r²SCAN+rVV10 predicts that the reaction Hf(NMe2)4 → Hf(NMe2)3* + NMe2* (Hf(NMe2)4 = tetrakis(dimethylamido)hafnium) at a full inhibitor layer of 1,2-ethanedithiol (bound by ethanedithiol → C2H5S2* + ½ H2; 3.2 per nm²), less one molecule per cell, on bare Ru(0001) slab (in-plane cell area 1.57 nm²) (remark: not checked against measurements; an unconfirmed saddle; the inhibitors move aside, over an unknown barrier) has an apparent barrier (transition state vs. separated reactants) of -0.08 eV, an activation energy Ea referenced to the adsorbed state of 1.05 eV and a shift of the transition-state energy by the inhibitor, inhibited less uninhibited surface, each at its best site of 3.11 eV.